Calculated properties

formula	system	theory	remark	E(+2/+1) − EV, with EV of amorphous Al2O3 [eV]
V_O near the a-Al2O3/a-SiO2 interface	2.6 Å into the a-Al2O3 from interface 1	r²SCAN	one site in one model; a metastable level in HSE06; includes a wider rearrangement of the stack; a lower structure may be missing; the same calculation in HSE06 missed its lab check	3.33